Simulation summary

Si(100)-(2×1), with one NH2 and one H on each dimer, and every NH2 on the same side of the row, recoil ejection of Si(NH2) from the surface, kick along the outward normal to the group Si(NH2) as a whole, which has 3 Si-Si bonds to the surface and whose Si lies 2.25 Å below the highest atom, 1.18 nm² cell at 0 K / r2SCAN molecular dynamics (remark: not checked against measurements) / outward kinetic energy left to the Si(NH2) once it has escaped (estimated after a recoil of 8.5 eV) 0.23 eV / outward kinetic energy left to the Si(NH2) once it has escaped (estimated after a recoil of 8.967 eV) 0.83 eV
β polymorph of Si$_{3}$N$_{4}$ with 6.0 NH$_{2}$ and 6.0 NH per nm² on its (0001) facet, recoil ejection of Si(NH2) from the surface, kick along the outward normal to the group Si(NH2) as a whole, which has 3 Si-N bonds to the surface and whose Si lies 2.27 Å below the highest atom, 1.50 nm² cell at 0 K / r2SCAN molecular dynamics (remark: not checked against measurements) / outward kinetic energy left to the Si(NH2) once it has escaped (estimated after a recoil of 22.62 eV) 2.58 eV